Simulation summary

## CdAg in #129, on the lattice of AuAg
DFT-r2SCAN results
calculated energy band gap: 0.00 eV
measured: unstrained CdAg (Pm-3m): band gap = 0 eV (metallic, no gap)

## RbSnTe2F in #11
DFT-PBEsol results
G_H: 12.12 GPa
Young's modulus (Voigt–Reuss–Hill average): 30.37 GPa
Voigt-Reuss-Hill Poisson ratio ν_VRH: 0.253
aggregate compressional wave velocity V_P: 2.635 km s⁻¹
polycrystalline shear wave velocity: 1.516 km s⁻¹
Debye temperature derived from elastic moduli: 161.1 K

## TaTiCN in P-6m2
DFT-PBEsol results
compression modulus: 282 GPa

## BeZn3S2TeSe in Amm2
PET-OMat-S+D3(BJ) (machine-learned potential) results
polycrystalline shear wave velocity: 2.643 km s⁻¹
Debye temperature derived from elastic moduli: 319.4 K

## anti-CdI2-type Ta2C, +1.6% biaxial strain in the (11-20) plane, other dimensions held
DFT-r2SCAN results
mean nearest-neighbour (NN) spacing: 2.201 Å
minimum first-shell distance around C: 2.201 Å
longest C bond length in the first coordination shell: 2.219 Å

## SnFe3Ge2 in #191, -1.5% uniaxial strain along [11-20]
DFT-r2SCAN results
c-axis length: 4.053 Å
density: 7.654 g/cm³
mean nearest-neighbour (NN) spacing: 2.522 Å
minimum first-shell distance around Fe: 2.514 Å
longest Fe bond length in the first coordination shell: 2.595 Å
mean lateral strain ε_lat: 0.310 %

## Sc2Pd3Sn2 in #160
DFT-HSE06 results
N(E) within ~0.2 eV of E_F: 0.540 states/eV per atom

## SrGa2B2N in #139, at 5 GPa
r²SCAN+SOC results
volume: 12.9 Å³/atom

## ordered Cs0.5Na0.5MgAs in #99
PBE0 results
remark: without LO-TO splitting
highest Γ-point phonon frequency: 304 cm-1

## Cd5ZnS4Te2 in #156
DFT-r2SCAN results
volume: 27.4 Å³/atom

## TlKF2 in #166
PBEsol+D3(BJ) results
hole effective mass m_h* harmonically averaged over directions: 2.872 m0
G_H: 17.27 GPa
Young's modulus (Voigt–Reuss–Hill average): 45.40 GPa
elastic stiffness coefficient c11: 59.17 GPa
elastic stiffness coefficient c12: 24.09 GPa

## Li7TaO6 in #146, -2.25% biaxial strain in the (11-20) plane
DFT-PBEsol results
volume: 8.9 Å³/atom

## CaPt3B in #99
r²SCAN+D3(BJ)-ATM results
N(E) within ~0.2 eV of E_F: 0.316 states/eV per atom

## Rb2SBr4 in #139
optB88-vdW results
lowest zone-center optical phonon frequency (negative if imaginary): 20.33 cm-1

## ReO3-type WO3, +1.2% biaxial strain in the (111) plane
DFT-PBEsol results
remark: without LO-TO splitting
highest Γ-point phonon frequency: 580 cm-1

## 1T-TiS2
HSE12s results
calculated energy band gap: 0.69 eV
measured: optical gap = 0.7 eV (C6, 298 K, Ti1+xS2, x near 0)